Compound & Case & Functional & Lowest Wiberg bond order from Nb to the ligand's O & Highest Wiberg bond order from Nb to the ligand's O & Wiberg index of the niobium–oxo bond & Smallest WBI between Nb and a coordinated water molecule & Highest WBI among the Nb–H2O bonds \\
\hline
[NbO(O$_{2}$)$_{2}$(H$_{2}$O)$_{2}$]⁻ anion in water & roughly pentagonal bipyramidal, singlet, ligand bound by 4 O; ligand, in any protonation state: peroxide & ωB97M-V/SMD//B3LYP-D4 with no outer waters & 0.62 & 0.68 & 1.69 & 0.15 & 0.29 \\